Simulation summary

Formula	Symmetry	Case	Method	Remark	Result
PtNiSi2	Pmc21	(010) surface, 17.6 Å film	PBE	-	mean distance to the nearest neighbour 2.337 Å; distance between the film's outermost nuclei 16.27 Å; shortest distance between two atoms 2.286 Å
Li2TaSbN4	C2/m	(010) surface, 6.1 Å film	LDA	-	mean distance to the nearest neighbour 1.990 Å; distance between the film's outermost nuclei 4.831 Å; shortest distance between two atoms 1.920 Å
CaGe(001) slab	Cmcm, #63	thickness t = 7.9 Å	LDA	-	mean distance to the nearest neighbour 2.778 Å; distance between the film's outermost nuclei 6.229 Å; shortest distance between two atoms 2.472 Å
Na2ClF	P4/mmm	(110) surface, 13.3 Å film	PBE	-	mean distance to the nearest neighbour 2.503 Å; distance between the film's outermost nuclei 11.15 Å; shortest distance between two atoms 2.278 Å
C49 HfGe2(001) slab	-	thickness t = 7.5 Å	PBEsol	-	mean distance to the nearest neighbour 2.626 Å; distance between the film's outermost nuclei 5.841 Å; shortest distance between two atoms 2.540 Å
Sc4AlN5	C2/m	(100) surface, 18.0 Å film	PBEsol	-	mean distance to the nearest neighbour 2.101 Å; distance between the film's outermost nuclei 16.67 Å; shortest distance between two atoms 1.873 Å
TaNb3Ru4	-	(010) film, about 12 Å thick (on the ordered crystal's own axes), with W for the outermost Nb	PBEsol	-	mean distance to the nearest neighbour 2.591 Å; height between the outermost atoms 10.89 Å; distance from a replaced site to the nearest atom of the rest of the film 2.479 Å
SnMnGe(100) slab	P4/nmm, #129	thickness t = 8.6 Å	PBE	not the ground state	mean distance to the nearest neighbour 2.537 Å; distance between the film's outermost nuclei 6.895 Å; shortest distance between two atoms 2.405 Å
Hg2STe	P3m1	(11-20) surface, 4.4 Å film	PBEsol	-	mean distance to the nearest neighbour 2.524 Å; distance between the film's outermost nuclei 3.068 Å; shortest distance between two atoms 2.447 Å
MnCd2S3(010) slab	Imm2, #44	thickness t = 6.0 Å	PBEsol	-	mean distance to the nearest neighbour 2.406 Å; distance between the film's outermost nuclei 4.150 Å; shortest distance between two atoms 2.376 Å
In3Al2GaS3Se3	-	sheet	r2SCAN	-	mean distance to the nearest neighbour 2.482 Å; height between the outermost atoms 4.989 Å; lattice constant a 6.609 Å; mean distance from Ga to its 4 nearest neighbours 2.547 Å; mean distance from Al to its 4 nearest neighbours 2.507 Å
Si2CO2	I-4m2, #119	2D slab, 1L	PBE+D3(BJ)	-	mean distance to the nearest neighbour 1.717 Å; height between the outermost atoms 3.867 Å; lattice constant a 2.936 Å
rock salt HfN(001) slab	-	thickness t = 6.8 Å	PBE	-	mean distance to the nearest neighbour 2.204 Å; distance between the film's outermost nuclei 4.724 Å; shortest distance between two atoms 2.134 Å
ordered Mg0.5Cd0.5S0.5Se0.5(11-20) slab	P3m1, #156	thickness t = 8.3 Å	r2SCAN	-	mean distance to the nearest neighbour 2.459 Å; distance between the film's outermost nuclei 6.671 Å; shortest distance between two atoms 2.365 Å
ordered Hf0.5Ti0.5O2(100) slab	C2/m, #12	thickness t = 5.0 Å	PBEsol	-	mean distance to the nearest neighbour 1.939 Å; distance between the film's outermost nuclei 3.449 Å; shortest distance between two atoms 1.876 Å
AlTaCSi	R3m	(11-20) surface, 4.5 Å film	r2SCAN	-	mean distance to the nearest neighbour 2.160 Å; distance between the film's outermost nuclei 3.180 Å; shortest distance between two atoms 2.008 Å
MgC2(001) slab	I4/mmm, #139	thickness t = 14.1 Å	PBE	-	mean distance to the nearest neighbour 1.571 Å; distance between the film's outermost nuclei 12.55 Å; shortest distance between two atoms 1.259 Å
W2Mo	Fmmm	(010) surface, 4.5 Å film	PBEsol	-	mean distance to the nearest neighbour 2.567 Å; distance between the film's outermost nuclei 2.035 Å; shortest distance between two atoms 2.554 Å
α-AlAgO2(11-20) slab	-	thickness t = 7.2 Å	PBEsol	-	mean distance to the nearest neighbour 1.889 Å; distance between the film's outermost nuclei 5.884 Å; shortest distance between two atoms 1.770 Å
α-Ta(111) slab	-	thickness t = 4.7 Å	PBEsol	-	mean distance to the nearest neighbour 2.589 Å; distance between the film's outermost nuclei 3.331 Å; shortest distance between two atoms 2.532 Å
NbC	P63/mmc	(10-10) surface, 5.4 Å film	PBE	-	mean distance to the nearest neighbour 2.149 Å; distance between the film's outermost nuclei 3.850 Å; shortest distance between two atoms 2.134 Å
NiPdGe2(100) slab	Pmn21, #31	thickness t = 8.8 Å	PBEsol	-	mean distance to the nearest neighbour 2.375 Å; distance between the film's outermost nuclei 6.960 Å; shortest distance between two atoms 2.281 Å
FeCoAs2	Pmn21	(100) surface, 8.5 Å film	PBEsol	doubtful	mean distance to the nearest neighbour 2.265 Å; distance between the film's outermost nuclei 6.936 Å; shortest distance between two atoms 2.227 Å
CdNa2Si(110) slab	F-43m, #216	thickness t = 9.9 Å	PBE	-	mean distance to the nearest neighbour 2.847 Å; distance between the film's outermost nuclei 8.950 Å; shortest distance between two atoms 2.746 Å
rhombohedral NbLiO3(11-20) slab	R3c, #161	thickness t = 10.1 Å	LDA	-	mean distance to the nearest neighbour 1.868 Å; distance between the film's outermost nuclei 9.456 Å; shortest distance between two atoms 1.761 Å
ZrTiSi2	Pmc21	(010) surface, 5.1 Å film	PBEsol	-	mean distance to the nearest neighbour 2.509 Å; distance between the film's outermost nuclei 4.215 Å; shortest distance between two atoms 2.392 Å
PtAs2(11-20) slab	P-3m1, #164	thickness t = 5.4 Å	PBE	-	mean distance to the nearest neighbour 2.450 Å; distance between the film's outermost nuclei 3.438 Å; shortest distance between two atoms 2.447 Å
AlAs	-	slab model of the (11-20) surface, approximately 9 Å thick, with Sb on the outermost As sites	PBEsol	-	mean distance to the nearest neighbour 2.592 Å; height between the outermost atoms 8.610 Å; distance from a replaced site to the nearest atom of the rest of the film 2.723 Å
ordered Ga0.8Al0.2P0.2As0.8(010) slab	Cm, #8	thickness t = 4.0 Å	PBEsol	-	mean distance to the nearest neighbour 2.359 Å; distance between the film's outermost nuclei 2.616 Å; shortest distance between two atoms 2.289 Å
ordered Hf1.5Ti0.5N(010) slab	Amm2, #38	thickness t = 15.0 Å	PBEsol	-	mean distance to the nearest neighbour 2.149 Å; distance between the film's outermost nuclei 14.06 Å; shortest distance between two atoms 2.081 Å
InAlPBi(11-20) slab	R3m, #160	thickness t = 4.3 Å	PBEsol	-	mean distance to the nearest neighbour 2.463 Å; distance between the film's outermost nuclei 3.137 Å; shortest distance between two atoms 2.327 Å
In5GaSe6	Cm	sheet, 2 layers	r²SCAN+D3(BJ)	-	mean distance to the nearest neighbour 2.594 Å; height between the outermost atoms 13.84 Å; mean spacing of the layers 8.414 Å